{"compound": "O-site N near the a-SiO2/a-InGaZnO4 interface", "system": "0.8 Å into the amorphous InGaZnO4 from interface 1, at a site bonded to 1 Ga + 1 In + 1 Si", "method": "HSE06", "remark": "one site in one model", "spin-only total magnetic moment of the supercell, charge state +3 [μB]": 2, "d_min of the N atom (bond to O, q = +3) [Å]": 1.204, "IAO charge of the N atom, charge state +3 [e]": -0.21, "Hirshfeld spin population of the most spin-polarized atom, O, charge state +3 [μB]": 0.83}
{"compound": "an O vacancy near the interface of HfO2 on GaN(0001)", "system": "2.1 Å into the amorphous HfO2 from interface 2, the N face, (000-1), of GaN against HfO2, at a site bonded to 3 Hf", "method": "HSE06", "remark": "one site in one model", "spin-only total magnetic moment of the supercell, charge state +2 [μB]": 0.00, "closest Hf–Hf distance across the vacancy at charge +2 [Å]": 3.62}
{"compound": "N on O's site with added H near the interface of amorphous HfO2 on amorphous In2O3", "system": "0.6 Å into the amorphous In2O3 from interface 1", "method": "HSE06", "remark": "one site in one model; the passivant doesn't stay bonded at the defect; its depth differs with its charge", "spin-only total magnetic moment of the supercell, charge state +5 [μB]": 1, "Hirshfeld spin population of the most spin-polarized atom, N, charge state +5 [μB]": 0.52}
{"compound": "an O vacancy with added N near the interface of orthorhombic HfO2(100) on amorphous SiO2", "system": "0.7 Å into the orthorhombic HfO2 from interface 1", "method": "HSE06", "remark": "one site in one model; the defect moves or rebonds away from this site", "spin-only total magnetic moment of the supercell, charge state +3 [μB]": 0.00, "d_min of the N atom (bond to O, q = +3) [Å]": 1.421, "IAO charge of the N atom, charge state +3 [e]": -0.15}
{"compound": "near-interfacial P_Si defect with H incorporated in HfO2-on-Si(001)", "system": "3.1 Å into the Si from interface 1, the upper (001) face of Si against HfO2", "method": "HSE06", "remark": "one site in one model; its depth differs with its charge", "spin-only total magnetic moment of the supercell, charge state +2 [μB]": 0.00}
{"compound": "one fluorine atom on free-standing monolayer hexagonal BN with a Stone–Wales defect", "system": "the relaxed defect's two sides differ, and one is called the upper, at the transition state for passing through", "method": "RPBE-D3(0) on r²SCAN+rVV10 geometries", "remark": "bonds of the sheet break open; the atom heals the defect", "net spin moment [μB]": 1}
{"compound": "V_As + F near the Al2O3/In0.5Ga0.5As(001) interface with cation termination", "system": "7.9 Å into the In0.5Ga0.5As from interface 1, the upper cation-terminated (001) face of In0.5Ga0.5As against Al2O3", "method": "HSE06", "remark": "one site in one model", "spin-only total magnetic moment of the supercell, charge state 0 [μB]": 0.00, "d_min of the F atom (bond to Ga, q = 0) [Å]": 2.058, "IAO charge of the F atom, charge state 0 [e]": -0.51}
{"compound": "Mg on Al's site near the interface of amorphous Al2O3 on amorphous InGaZnO4", "system": "0.5 Å into the amorphous Al2O3 from interface 2, at a site bonded to 4 O", "method": "HSE06", "remark": "one site in one model", "spin-only total magnetic moment of the supercell, charge state -1 [μB]": 0.00, "d_min of the Mg atom (bond to O, q = -1) [Å]": 1.868, "IAO charge of the Mg atom, charge state -1 [e]": 1.68}
{"compound": "O vacancy with added NH near the interface of SiO2 on the polar faces of 4H-SiC", "system": "0.7 Å into the amorphous SiO2 from interface 2, the C face, (000-1), of 4H-SiC against SiO2", "method": "HSE06", "remark": "one site in one model; its rebonding leaves an atom further out short of a bond", "spin-only total magnetic moment of the supercell, charge state -2 [μB]": 0.00}
{"compound": "single Ni interstitial in amorphous SiOₓ, x = 1.75", "system": "charge 0, mean over cells", "method": "r2SCAN", "remark": "the glass is a bond-switching model", "initial-state total magnetic moment for migration [μB]": 0.0, "NN distance of Ni (initial state, IS, of the migration path) [Å]": 1.98, "E_strain(IS) of the amorphous host, migration [eV]": 2.52}
{"compound": "regular O atom (as a self-trapping site) near the interface of amorphous HfO2 on amorphous InGaZn4O7", "system": "3.7 Å into the amorphous HfO2 from interface 1, at a site bonded to 2 Hf", "method": "HSE06", "remark": "one site in one model", "spin-only total magnetic moment of the supercell, charge state +1 [μB]": 1, "Hirshfeld spin population of the most spin-polarized atom, O, charge state +1 [μB]": 0.72}
{"compound": "N_Si with additional H near the SiO2/Si(001) interface of model 3", "system": "0.8 Å into the amorphous SiO2 from interface 1", "method": "HSE06", "remark": "one site in one model", "spin-only total magnetic moment of the supercell, charge state -1 [μB]": 1, "Hirshfeld spin population of the most spin-polarized atom, Si, charge state -1 [μB]": 0.21}
{"compound": "an N vacancy near the interface of Si3N4 on Si(111)", "system": "5.4 Å into the amorphous Si3N4 from interface 1, at a site bonded to 3 Si", "method": "HSE06", "remark": "one site in one model", "spin-only total magnetic moment of the supercell, charge state 0 [μB]": 1, "closest Si–Si distance across the vacancy at charge 0 [Å]": 2.45, "Hirshfeld spin population of the most spin-polarized atom, Si, charge state 0 [μB]": 0.52}
{"compound": "near-interface V_O–H defect in the a-Al2O3/β-Ga2O3(-201) stack", "system": "6.0 Å into the β-Ga2O3 from interface 1", "method": "HSE06", "remark": "one site in one model; the passivant doesn't stay bonded at the defect", "spin-only total magnetic moment of the supercell, charge state +2 [μB]": 1, "d_min of the H atom (bond to O, q = +2) [Å]": 0.972, "IAO charge of the H atom, charge state +2 [e]": 0.38, "Hirshfeld spin population of the most spin-polarized atom, Ga, charge state +2 [μB]": 0.34}